Compound, System, Method, Remark, Result
decomposition of surface-bound cyclo[C(CH(CH3)2)CH(O)CHC(CH3)CHCH] to adsorbed cyclo[C(CH(CH3)2)CH(O)CHC(CH2)CHCH] and adsorbed H over Ru(0001), -, r2SCAN+rVV10//rev-vdW-DF2, the same calculation in rev-vdW-DF2 missed its lab check, activation energy from the adsorbed reactant 0.19 eV
H–N bond cleavage in NH* to form H* and N* on Ni-terminated δ-Ni2Si(100) (axis convention b < a < c), -, RPBE//rev-vdW-DF2, -, activation energy from the adsorbed reactant 1.63 eV
the reaction CH2CH* → C2H2* + H* on Hf/N-terminated HfN(100), -, RPBE//rev-vdW-DF2, the program warned about an electronic state, activation energy from the adsorbed reactant 1.07 eV
reaction Ni(dmap)* → Ni(CH3N(CH3)CHCH(CH3)O)* + H* on Ni/Si-terminated NiSi(111), dmap: 1-dimethylamino-2-propoxide, r2SCAN+rVV10//rev-vdW-DF2, the same calculation in rev-vdW-DF2 missed its lab check, activation energy from the adsorbed reactant 1.57 eV
dissociation of adsorbed SiH3CH3 into SiH2CH3* and H* on Si-terminated NiSi2(111), -, rev-vdW-DF2, this method missed its lab check, activation energy from the adsorbed reactant 0.73 eV; ETS − E(gas-phase reactant) 0.46 eV
the reaction SiHCl3* → SiHCl2* + Cl* on Si-terminated hexagonal MoSi2(10-11), -, rev-vdW-DF2, this method missed its lab check; the saddle is mainly another motion than the bond's breaking; further bonds break past the saddle, activation energy from the adsorbed reactant 0.35 eV; ETS − E(gas-phase reactant) -0.06 eV
HF* → F* + H* on Co(0001), -, RPBE//rev-vdW-DF2, -, activation energy from the adsorbed reactant 0.73 eV; ETS − E(gas-phase reactant) 0.68 eV
the reaction cyclo[C(CHCH3)CHCHCHCH]* → cyclo[C(CHCH2)CHCHCHCH]* + H* on Rh(111), -, optB88-vdW//rev-vdW-DF2, the same calculation in rev-vdW-DF2 missed its lab check, activation energy from the adsorbed reactant 0.71 eV; ETS − E(gas-phase reactant) -2.78 eV
dissociation step *CH2NH → *CH2 + *NH on the (111) facet of Mo, -, r2SCAN+rVV10//rev-vdW-DF2, the same calculation in rev-vdW-DF2 missed its lab check, activation energy from the adsorbed reactant 0.93 eV; ETS − E(gas-phase reactant) -1.68 eV
CH3(ads) → CH2(ads) + H(ads) on the Cu(111) surface, -, r2SCAN+rVV10//rev-vdW-DF2, the same calculation in rev-vdW-DF2 missed its lab check, activation energy from the adsorbed reactant 1.39 eV
elementary step cyclo[CH(SiCl2)CHCHCHCH]_ads → cyclo[CH(SiCl)CHCHCHCH]_ads + Cl_ads at the Si-terminated NbSi2(10-12) surface, -, r2SCAN+rVV10//rev-vdW-DF2, the same calculation in rev-vdW-DF2 missed its lab check, activation energy from the adsorbed reactant 0.16 eV
elementary step Al(CH3)3Cl* + * → Al(CH3)2Cl* + CH3* on Al-terminated RuAl(100), -, optB88-vdW//rev-vdW-DF2, "the same calculation in rev-vdW-DF2 missed its lab check; an adsorbate has partly split; only an estimate, as no saddle converged", activation energy from the adsorbed reactant 0.36 eV
fragmentation of surface-bound Mo(NH2)(HF)F3 into surface-bound Mo(NH2)F3 and HF on the (001) face of beta-Mo2N terminated by molybdenum and nitrogen, -, RPBE//rev-vdW-DF2, the top lies below the separated reactants or products, activation energy from the adsorbed reactant -0.01 eV
the reaction Ir(cyclo[C(CH2)CHCHCHCH])(cod)* → Ir(cod)* + cyclo[C(CH2)CHCHCHCH]* on Ir(211), "cod: 1,5-cyclooctadiene", rev-vdW-DF2, this method missed its lab check, activation energy from the adsorbed reactant 0.37 eV
the reaction Ru(tmm)(CO)3* → Ru(CH2C(CH)CH2)(CO)3* + H* on Ru/Si-terminated CsCl-type RuSi(110) precovered with 2.4 tmm per nm², "1.7 nm² cell, tmm: trimethylenemethane", RPBE//rev-vdW-DF2, "the reactant is unbound in this method, so this means little", activation energy from the adsorbed reactant 2.29 eV
dissociation of adsorbed SiH2Cl2 into adsorbed SiHCl2 and H on the Si/Ti-terminated Ti5Si3(0001) surface, -, optB88-vdW//rev-vdW-DF2, the same calculation in rev-vdW-DF2 missed its lab check; the program warned about an electronic state; the saddle has no imaginary mode on a rigid slab; it probably has a faster way to split, activation energy from the adsorbed reactant 0.41 eV